DFT (r2SCAN) predicts that MgZrN2 (I41/amd) has a mean linear thermal expansion coefficient at 300 K within the full quasi-harmonic approximation (r2SCAN) of 10.2 ppm/K and a proportion of the positive part of the thermal expansion coefficient α at 300 K cancelled by phonons with Grüneisen parameter γ < 0, from the r2SCAN functional of 0.00 %.

DFT-LDA gives neutral V_Al in Sc3Ag4Al4 (Immm) (Al-rich limit) a formation enthalpy of 2.05 eV.

DFT (r2SCAN) gives ZrPd4Au4(110) surface (I4/mmm) (remark: on (110), next to Pd) a dissociation barrier of adsorbed H2S (r2SCAN) of 0.33 eV and a r2SCAN TS energy for H2S dissociation relative to the gas-phase molecule and clean surface of -0.188 eV.

r²SCAN+rVV10 gives Al2SnTe(110) surface (I-42d) a surface energy σ of 0.68 J m⁻².

r²SCAN+rVV10 gives CdSnBiSb(11-23) surface (R3m) a surface energy σ of 0.42 J m⁻².

DFT (r2SCAN) predicts that Ag2PbGeS4 (Ama2) has a crystallographic density D_x of 5.68 g/cm³, an energy relative to competing phases of -1 meV per atom and a cohesive energy of 3.44 eV atom⁻¹.

r²SCAN+rVV10 gives Ag3TaS4 (P-43m) a net magnetization of 0.00 μB/atom.

hybrid DFT (HSE06) predicts that Ba3OTe2 (P4/nmm) has a calculated E_g of 2.47 eV.

r²SCAN+U predicts that the (10-2) surface of BiMnVO5 (P-1) has a surface energy σ of 0.58 J m⁻².

DFT (r2SCAN) predicts that Tb4Pt3Cu (Pm) has a K_0 of 101 GPa.

DFT (PBEsol) predicts that Hf4C3N(01-18) surface (R-3m) has a work function φ of 3.43 eV.

DFT (r2SCAN) predicts that CuPdS2(101) surface (P42/mmc) has a surface energy σ of 0.60 J m⁻².

DFT (r2SCAN) gives neutral V_N in HfZr5N3 (Cmmm) (N-rich limit) a formation enthalpy of 4.16 eV.

DFT (r2SCAN) gives Ag16OsTa15O48 (R-3) a crystallographic density D_x of 9.28 g/cm³, an energy relative to competing phases of 13 meV per atom, a cohesive energy of 6.01 eV atom⁻¹ and a DOS at the Fermi level of 0.00 per eV per atom.

DFT (r2SCAN) gives Ca6Al2O (C2/m) an enthalpy of formation of -0.81 eV atom⁻¹.

hybrid DFT (HSE06) gives MgHg3Se4 (P-43m) a calculated E_g of 0.76 eV.